First-principles data

| formula | space group | system | expt. | theory | result |
|---|---|---|---|---|---|
| zinc-blende AlAs | F-43m | (110) surface, 6.1 Å film | AlAs (F-43m): ionisation energy = 6 eV | GGA-PBEsol | ionization energy 5.38 eV |
| Ca2OsH6 (111) | Fm-3m, no. 225 | slab thickness = 16.5 Å | - | GGA-PBE | conduction band minimum below the vacuum level 1.17 eV |